{"compound": "SrPt2Al5", "space_group": "No. 71", "method": "r²SCAN", "ratio of absorption cross-section to particle volume for a small sphere suspended in water at wavelengths of 400 to 700 nm [μm²/μm³]": 17, "ratio of absorption cross-section to particle volume for a small sphere suspended in water at wavelengths of 700 to 1350 nm [μm²/μm³]": 5.0}
{"compound": "Sc3InCN", "space_group": "P-3m1", "method": "r²SCAN", "ratio of absorption cross-section to particle volume for a small sphere suspended in water at wavelengths of 400 to 700 nm [μm²/μm³]": 22, "ratio of absorption cross-section to particle volume for a small sphere suspended in water at wavelengths of 700 to 1350 nm [μm²/μm³]": 6.9}
{"compound": "La6BiAs2Se3", "space_group": "No. 12", "method": "r2SCAN+rVV10", "ratio of absorption cross-section to particle volume for a small sphere suspended in water at wavelengths of 400 to 700 nm [μm²/μm³]": 10, "ratio of absorption cross-section to particle volume for a small sphere suspended in water at wavelengths of 700 to 1350 nm [μm²/μm³]": 18}
{"compound": "Hf2TaGe6", "space_group": "No. 21", "method": "r²SCAN", "ratio of absorption cross-section to particle volume for a small sphere suspended in water at wavelengths of 400 to 700 nm [μm²/μm³]": 9.5, "ratio of absorption cross-section to particle volume for a small sphere suspended in water at wavelengths of 700 to 1350 nm [μm²/μm³]": 3.8}
{"compound": "Y2Sc2BiSb", "space_group": "No. 107", "method": "r2SCAN+rVV10", "ratio of absorption cross-section to particle volume for a small sphere suspended in water at wavelengths of 400 to 700 nm [μm²/μm³]": 12, "ratio of absorption cross-section to particle volume for a small sphere suspended in water at wavelengths of 700 to 1350 nm [μm²/μm³]": 8.2}
{"compound": "Ag2Au3Sn2", "space_group": "No. 2", "method": "r²SCAN", "ratio of absorption cross-section to particle volume for a small sphere suspended in water at wavelengths of 400 to 700 nm [μm²/μm³]": 15, "ratio of absorption cross-section to particle volume for a small sphere suspended in water at wavelengths of 700 to 1350 nm [μm²/μm³]": 4.0}
{"compound": "ScAu2Si", "space_group": "No. 63", "method": "r²SCAN", "ratio of absorption cross-section to particle volume for a small sphere suspended in water at wavelengths of 400 to 700 nm [μm²/μm³]": 12, "ratio of absorption cross-section to particle volume for a small sphere suspended in water at wavelengths of 700 to 1350 nm [μm²/μm³]": 4.9}
{"compound": "Ti3Co2Au", "space_group": "P4/mmm", "method": "r²SCAN", "ratio of absorption cross-section to particle volume for a small sphere suspended in water at wavelengths of 400 to 700 nm [μm²/μm³]": 12, "ratio of absorption cross-section to particle volume for a small sphere suspended in water at wavelengths of 700 to 1350 nm [μm²/μm³]": 6.3}
{"compound": "TiVIn2", "space_group": "No. 123", "method": "r²SCAN", "ratio of absorption cross-section to particle volume for a small sphere suspended in water at wavelengths of 400 to 700 nm [μm²/μm³]": 13, "ratio of absorption cross-section to particle volume for a small sphere suspended in water at wavelengths of 700 to 1350 nm [μm²/μm³]": 5.4}
{"compound": "Sr3Pt4In2", "space_group": "No. 12", "method": "r²SCAN", "ratio of absorption cross-section to particle volume for a small sphere suspended in water at wavelengths of 400 to 700 nm [μm²/μm³]": 25, "ratio of absorption cross-section to particle volume for a small sphere suspended in water at wavelengths of 700 to 1350 nm [μm²/μm³]": 7.0}
{"compound": "TiNbFe2", "space_group": "No. 123", "method": "r²SCAN", "ratio of absorption cross-section to particle volume for a small sphere suspended in water at wavelengths of 400 to 700 nm [μm²/μm³]": 11, "ratio of absorption cross-section to particle volume for a small sphere suspended in water at wavelengths of 700 to 1350 nm [μm²/μm³]": 4.5}
{"compound": "Sc2Cu", "space_group": "No. 63", "method": "r²SCAN", "ratio of absorption cross-section to particle volume for a small sphere suspended in water at wavelengths of 400 to 700 nm [μm²/μm³]": 24, "ratio of absorption cross-section to particle volume for a small sphere suspended in water at wavelengths of 700 to 1350 nm [μm²/μm³]": 7.2}
{"compound": "Lu2CoB6", "space_group": "Pbam", "method": "r²SCAN", "ratio of absorption cross-section to particle volume for a small sphere suspended in water at wavelengths of 400 to 700 nm [μm²/μm³]": 14, "ratio of absorption cross-section to particle volume for a small sphere suspended in water at wavelengths of 700 to 1350 nm [μm²/μm³]": 5.8}
{"compound": "Y4As3Se", "space_group": "I4/mmm", "method": "r²SCAN", "ratio of absorption cross-section to particle volume for a small sphere suspended in water at wavelengths of 400 to 700 nm [μm²/μm³]": 9.7, "ratio of absorption cross-section to particle volume for a small sphere suspended in water at wavelengths of 700 to 1350 nm [μm²/μm³]": 13}
{"compound": "RaLaBr4", "space_group": "No. 15", "method": "r2SCAN+rVV10", "ratio of absorption cross-section to particle volume for a small sphere suspended in water at wavelengths of 400 to 700 nm [μm²/μm³]": 9.0, "ratio of absorption cross-section to particle volume for a small sphere suspended in water at wavelengths of 700 to 1350 nm [μm²/μm³]": 5.7}
{"compound": "MgInBi", "space_group": "F-43m", "method": "r2SCAN+rVV10", "ratio of absorption cross-section to particle volume for a small sphere suspended in water at wavelengths of 400 to 700 nm [μm²/μm³]": 13, "ratio of absorption cross-section to particle volume for a small sphere suspended in water at wavelengths of 700 to 1350 nm [μm²/μm³]": 1.6}
{"compound": "Y2Ni2Ga", "space_group": "No. 71", "method": "r²SCAN", "ratio of absorption cross-section to particle volume for a small sphere suspended in water at wavelengths of 400 to 700 nm [μm²/μm³]": 19, "ratio of absorption cross-section to particle volume for a small sphere suspended in water at wavelengths of 700 to 1350 nm [μm²/μm³]": 5.6}
{"compound": "Mg4Ir7Ge6", "space_group": "No. 229", "method": "r²SCAN", "ratio of absorption cross-section to particle volume for a small sphere suspended in water at wavelengths of 400 to 700 nm [μm²/μm³]": 9.4, "ratio of absorption cross-section to particle volume for a small sphere suspended in water at wavelengths of 700 to 1350 nm [μm²/μm³]": 5.2}
{"compound": "Mg5RuZn6", "space_group": "Cmmm", "method": "r²SCAN", "ratio of absorption cross-section to particle volume for a small sphere suspended in water at wavelengths of 400 to 700 nm [μm²/μm³]": 10, "ratio of absorption cross-section to particle volume for a small sphere suspended in water at wavelengths of 700 to 1350 nm [μm²/μm³]": 3.6}
{"compound": "Y2ZrIr4Ge3", "space_group": "No. 115", "method": "r²SCAN", "ratio of absorption cross-section to particle volume for a small sphere suspended in water at wavelengths of 400 to 700 nm [μm²/μm³]": 11, "ratio of absorption cross-section to particle volume for a small sphere suspended in water at wavelengths of 700 to 1350 nm [μm²/μm³]": 6.2}
{"compound": "HfPt9Zn2", "space_group": "No. 123", "method": "r²SCAN", "ratio of absorption cross-section to particle volume for a small sphere suspended in water at wavelengths of 400 to 700 nm [μm²/μm³]": 9.6, "ratio of absorption cross-section to particle volume for a small sphere suspended in water at wavelengths of 700 to 1350 nm [μm²/μm³]": 5.0}
{"compound": "TaRh2", "space_group": "No. 12", "method": "r²SCAN", "ratio of absorption cross-section to particle volume for a small sphere suspended in water at wavelengths of 400 to 700 nm [μm²/μm³]": 7.8, "ratio of absorption cross-section to particle volume for a small sphere suspended in water at wavelengths of 700 to 1350 nm [μm²/μm³]": 3.6}
{"compound": "SrPd2AsP", "space_group": "No. 107", "method": "r²SCAN", "ratio of absorption cross-section to particle volume for a small sphere suspended in water at wavelengths of 400 to 700 nm [μm²/μm³]": 20, "ratio of absorption cross-section to particle volume for a small sphere suspended in water at wavelengths of 700 to 1350 nm [μm²/μm³]": 10}
{"compound": "Mo2IrB2", "space_group": "Pnnm", "method": "r²SCAN", "ratio of absorption cross-section to particle volume for a small sphere suspended in water at wavelengths of 400 to 700 nm [μm²/μm³]": 12, "ratio of absorption cross-section to particle volume for a small sphere suspended in water at wavelengths of 700 to 1350 nm [μm²/μm³]": 3.1}
{"compound": "TiRhPdGe", "space_group": "No. 119", "method": "r²SCAN", "ratio of absorption cross-section to particle volume for a small sphere suspended in water at wavelengths of 400 to 700 nm [μm²/μm³]": 9.9, "ratio of absorption cross-section to particle volume for a small sphere suspended in water at wavelengths of 700 to 1350 nm [μm²/μm³]": 4.6}
{"compound": "Pa3Ru2RhGa3", "space_group": "No. 189", "method": "r²SCAN", "ratio of absorption cross-section to particle volume for a small sphere suspended in water at wavelengths of 400 to 700 nm [μm²/μm³]": 9.7, "ratio of absorption cross-section to particle volume for a small sphere suspended in water at wavelengths of 700 to 1350 nm [μm²/μm³]": 4.1}
{"compound": "Zr2AlC MAX phase", "space_group": "No. 194", "method": "r²SCAN", "ratio of absorption cross-section to particle volume for a small sphere suspended in water at wavelengths of 400 to 700 nm [μm²/μm³]": 14, "ratio of absorption cross-section to particle volume for a small sphere suspended in water at wavelengths of 700 to 1350 nm [μm²/μm³]": 6.5}
{"compound": "Y3Zn9Si2", "space_group": "No. 71", "method": "r²SCAN", "ratio of absorption cross-section to particle volume for a small sphere suspended in water at wavelengths of 400 to 700 nm [μm²/μm³]": 13, "ratio of absorption cross-section to particle volume for a small sphere suspended in water at wavelengths of 700 to 1350 nm [μm²/μm³]": 5.1}
{"compound": "Mg2Pd2In", "space_group": "No. 166", "method": "r²SCAN", "ratio of absorption cross-section to particle volume for a small sphere suspended in water at wavelengths of 400 to 700 nm [μm²/μm³]": 28, "ratio of absorption cross-section to particle volume for a small sphere suspended in water at wavelengths of 700 to 1350 nm [μm²/μm³]": 4.2}
{"compound": "La4SbNSe2", "space_group": "Cmcm", "method": "r2SCAN+rVV10", "ratio of absorption cross-section to particle volume for a small sphere suspended in water at wavelengths of 400 to 700 nm [μm²/μm³]": 11, "ratio of absorption cross-section to particle volume for a small sphere suspended in water at wavelengths of 700 to 1350 nm [μm²/μm³]": 12}
{"compound": "BaMg11", "space_group": "No. 141", "method": "r²SCAN", "ratio of absorption cross-section to particle volume for a small sphere suspended in water at wavelengths of 400 to 700 nm [μm²/μm³]": 9.9, "ratio of absorption cross-section to particle volume for a small sphere suspended in water at wavelengths of 700 to 1350 nm [μm²/μm³]": 2.2}
{"compound": "Pd6SnSbTe", "space_group": "No. 107", "method": "r²SCAN", "ratio of absorption cross-section to particle volume for a small sphere suspended in water at wavelengths of 400 to 700 nm [μm²/μm³]": 21, "ratio of absorption cross-section to particle volume for a small sphere suspended in water at wavelengths of 700 to 1350 nm [μm²/μm³]": 3.6}